At the finite-field PBEsol level, those unreacted O-H bonds that were held in place (15 per cell) around the step O-H* + HfCl4 → O-HfCl3* + HCl on hydroxylated α-Al₂O₃(0001) (15.3 bridging OH/nm²) (1.4 nm² cell) (remark: not checked against measurements; each bond is taken as a local mode) shows a total IR int. of their str. modes (before step, out-of-plane E-field) of 89 km/mol.

At the finite-field PBEsol level, those unreacted O-H bonds that were held in place (6 per cell) around the step O-H* + Si2Cl6 → O-Si(SiCl3)Cl2* + HCl (SiCl3 = trichlorosilyl) on amorphous InGaZnO4 with 6.9 OH per nm² (1.2 nm² cell) (remark: not checked against measurements; one small patch, and a learned potential made the glass; each bond is taken as a local mode) shows a total IR int. of their str. modes (before step, out-of-plane E-field) of 85 km/mol.

According to finite-field PBEsol, those unreacted O-H bonds that were held in place (2 per cell) around the step O-H* + HfCl4 → O-HfCl3* + HCl on hydroxylated (111) facet of bixbyite-structured In₂O₃ with 3.4 bridged OH groups/nm² (1.8 nm² cell) (remark: not checked against measurements; each bond is taken as a local mode) has a total IR int. of their str. modes (before step, out-of-plane E-field) of 27 km/mol.

At the finite-field PBEsol level, those unreacted O-H bonds that were held in place (6 per cell) around the step O-H* + Ir(MeCp)(chd) → O-Ir(chd)* + MeCpH (chd = 1,3-cyclohexadiene) on (101)-oriented alpha-cristobalite SiO₂ with 4.9 Q3 Si-OH surface sites per nm² (1.6 nm² cell) (remark: not checked against measurements; each bond is taken as a local mode) shows a total IR int. of their str. modes (before step, out-of-plane E-field) of 36 km/mol.